Sc2K2As2O (I4/mmm) | r²SCAN | energy above hull (E_hull) 3 meV atom⁻¹ | energy of cohesion 4.34 eV/atom | ρ 3.44 g/cm³